Calculated properties

formula  symmetry  case  theory  surface energy γ [J/m^2]
ordered Mg0.8Zn0.2O  Immm, orthorhombic  (0 0 1) surface plane, film thickness 22.1 Å  rigid-ion Morse (force field)  2.04
AuTlSe2  I-4m2  (100) surface, 9.2 Å film  GGA-PBEsol  0.08
MnNiTe2  R-3m  (11-20) surface, 7.6 Å film  GGA-PBEsol  0.67
C40 VSi2  P6422  (0001) surface, 6.3 Å film  CHGNet 0.3.0 (machine-learned potential)  0.85
GaAl4P2Sb3  R3m, rhombohedral  (11-20) surface plane, film thickness 8.3 Å  GGA-PBEsol  0.58
ordered Cd0.5Hg0.5Te  P3m1, trigonal  (11-20) surface plane, film thickness 4.6 Å  PBE+D3  0.25
Fe4Ni  C2/m  (100) surface, 5.7 Å film  GGA-PBEsol  3.19
Al3P2As  Imm2  (010) surface, 17.8 Å film  GGA-PBE  0.89